DFT results

When C on O's site next to Ga on Al's site in alpha-Al2O3 in R-3c (charge +1, spin 1/2, about C1 symmetry) is calculated with PBEsol on HSE06 geometries (remark: this charge is never the stable one), the sum of Al atomic spin populations is 0.08 electrons, the sum of C atomic spin populations is 0.61 electrons, the sum of Ga atomic spin populations is 0.03 electrons and the sum of O atomic spin populations is 0.28 electrons.
We ran HSE on Al on Y's site next to Al on Y's site in cubic Y2O3 in Ia-3 (charge +1, spin 1/2, on the Y site with 6 O at a mean 2.28 Å and the Y site with 6 O at a mean 2.28 Å, about C1 symmetry) (remark: a lower, rearranged state exists) and found that its sum of Al atomic spin populations is -0.01 electrons, its sum of O atomic spin populations is 1.03 electrons and its sum of Y atomic spin populations is -0.01 electrons.
When a defect pair of substitutional boron on the aluminum site and substitutional sulfur on the nitrogen site in AlN (aluminum nitride) (0 charge state, S = 1/2, symmetry close to Cs) is calculated with r2SCAN on HSE06 geometries (remark: this charge is never the stable one), the sum of Al atomic spin populations is 0.27 electrons, the sum of B atomic spin populations is 0.48 electrons, the sum of N atomic spin populations is 0.24 electrons and the sum of S atomic spin populations is 0.01 electrons.
When a defect pair of substitutional aluminum on the silicon site and substitutional oxygen on the carbon site in 4H-silicon carbide in P63mc (polytype: 4H, defect charge: 0, total spin: 1/2, C site: hexagonal, Si site: quasi-cubic, approx. defect point group: C1) is calculated with DD-PBE0 on HSE06 geometries, the sum of Al atomic spin populations is 0.02 electrons, the sum of C atomic spin populations is 0.20 electrons, the sum of O atomic spin populations is 0.10 electrons and the sum of Si atomic spin populations is 0.67 electrons.